First-principles data

With LAK on r2SCAN geometries, we obtain for an O atom (bonded to 4 Zn at 1.89 to 1.96 Å) in amorphous indium zinc oxide with an atomic In:Zn ratio of 1:3 (defect-free quenched configuration #4) (remark: such values missed their lab check; a learned potential made the glass) a quadrupole coupling C_Q of ¹⁷O of -0.68 MHz.
Calculations on an O atom (bonded to 1 In, 1 Ga and 1 Zn; 3.36 Å from the defect) at interstitial H (charge +1; as a hydroxyl; nearest metals In at 2.5 Å, Ga at 2.5 Å, In at 2.6 Å, Ga at 3.0 Å and Ga at 3.0 Å) in amorphous In-Ga-Zn oxide (In:Ga:Zn = 1:2:1) with LAK on r2SCAN geometries (remark: such values missed their lab check; a learned potential made the glass; includes a lasting rearrangement of the glass) yield a quadrupole coupling C_Q of ¹⁷O of 5.29 MHz.
Calculations on an O atom (bonded to 2 Ga; 2.85 Å from the defect) at interstitial H (charge -1; as H on metal; nearest metals Ga at 1.5 Å, Ga at 2.0 Å, Ga at 3.2 Å, Zn at 3.3 Å and Ga at 3.6 Å) in amorphous gallium zinc oxide with an atomic Ga:Zn ratio of 5:1 with r2SCAN meta-GGA (remark: such values missed their lab check; a learned potential made the glass; usually not the lowest form at this charge; includes a lasting rearrangement of the glass) yield a quadrupole coupling C_Q of ¹⁷O of -5.10 MHz and a field-gradient asymmetry η of 0.79.
Calculations on an O atom (bonded to 1 In and 3 Zn at 1.96 to 2.35 Å) in a-InGaZnO (In:Ga:Zn = 4:1:1) (defect-free quenched configuration #3) with HSE06 on r2SCAN geometries (remark: such values missed their lab check; a learned potential made the glass) yield a quadrupole coupling C_Q of ¹⁷O of 1.81 MHz.
With HSE06 on r2SCAN geometries, we obtain for an O atom (bonded to 2 In and 2 Zn at 2.05 to 2.23 Å) in low-density amorphous InGaZnO4 (5.24 g/cm³) (defect-free quenched configuration #7) (remark: such values missed their lab check; a learned potential made the glass) a quadrupole coupling C_Q of ¹⁷O of 6.37 MHz.
With HSE06 on r2SCAN geometries, we obtain for an O atom (bonded to 2 In, 1 Ga and 1 Zn at 1.92 to 2.21 Å) in a-InGaZnO (In:Ga:Zn = 3:1:1) (defect-free quenched configuration #2) (remark: such values missed their lab check; a learned potential made the glass) a quadrupole coupling C_Q of ¹⁷O of -2.42 MHz.
With HSE06 on r2SCAN geometries, we obtain for an O atom (bonded to 4 In; to 3 In without the defect; 2.98 Å from the defect) at interstitial H (charge -1; as H on metal; nearest metals In at 1.8 Å, In at 1.9 Å, Ga at 3.1 Å, In at 3.2 Å and In at 3.4 Å) in amorphous indium gallium oxide with an atomic In:Ga ratio of 3:1 (remark: such values missed their lab check; a learned potential made the glass; usually not the lowest form at this charge; includes a lasting rearrangement of the glass) a quadrupole coupling C_Q of ¹⁷O of 4.24 MHz.
With r2SCAN meta-GGA, we obtain for an O atom (bonded to 1 In, 1 Ga and 2 Zn; 3.64 Å from the defect) at an O vacancy holding two H (charge +2; as one H on metal and a hydroxyl; the missing O was bonded to 4 In; nearest metals In at 2.0 Å, In at 2.2 Å, In at 2.3 Å, In at 2.5 Å and Ga at 3.5 Å) in a-InGaZnO (In:Ga:Zn = 3:1:2) (remark: such values missed their lab check; a learned potential made the glass; includes a lasting rearrangement of the glass) a quadrupole coupling C_Q of ¹⁷O of -2.09 MHz and a field-gradient asymmetry η of 0.70.
Calculations on an O atom (bonded to 1 In, 1 Ga and 1 Zn; 2.83 Å from the defect) at interstitial H (charge -1; as H on metal; nearest metals Zn at 1.7 Å, In at 2.0 Å, In at 2.8 Å, In at 3.0 Å and Zn at 3.1 Å) in a-InGaZnO (In:Ga:Zn = 5:1:6) with r2SCAN meta-GGA (remark: such values missed their lab check; a learned potential made the glass; usually not the lowest form at this charge) yield a quadrupole coupling C_Q of ¹⁷O of -3.43 MHz and a field-gradient asymmetry η of 0.53.
Calculations on an O atom (bonded to 3 Ga; 2.59 Å from the defect) at an O vacancy (charge +2; the missing O was bonded to 3 Ga; nearest metals Ga at 2.3 Å, Ga at 2.4 Å, Ga at 2.7 Å, Ga at 3.0 Å and Ga at 3.3 Å) in am-Ga2O3 with LAK on r2SCAN geometries (remark: such values missed their lab check; a learned potential made the glass) yield a quadrupole coupling C_Q of ¹⁷O of 5.01 MHz.
With HSE06 on r2SCAN geometries, we obtain for an O atom (bonded to 3 In and 1 Zn; 3.82 Å from the defect) at an O vacancy (charge +2; the missing O was bonded to 2 In and 2 Zn; nearest metals Zn at 1.8 Å, Zn at 2.1 Å, In at 2.3 Å, In at 2.7 Å and Ga at 3.3 Å) in a-InGaZnO (In:Ga:Zn = 2:1:1) (remark: such values missed their lab check; a learned potential made the glass; includes a lasting rearrangement of the glass) a quadrupole coupling C_Q of ¹⁷O of 3.97 MHz.
Calculations on an O atom (neighbours Zn at 1.87 Å (which has 3 O), In at 2.17 Å (6 O), In at 2.20 Å (5 O), In at 2.25 Å (5 O); 2.56 Å from the defect) at an O vacancy (charge +2; the missing O was bonded to 2 In, 1 Ga and 1 Zn; nearest metals In at 2.4 Å, In at 2.5 Å, Zn at 2.6 Å, Ga at 2.8 Å and Zn at 2.9 Å) in amorphous In-Ga-Zn oxide (In:Ga:Zn = 2:1:3) with r2SCAN meta-GGA (remark: such values missed their lab check; a learned potential made the glass; the sign means little, as η is near 1) yield a quadrupole coupling C_Q of ¹⁷O of 1.91 MHz and a field-gradient asymmetry η of 0.99.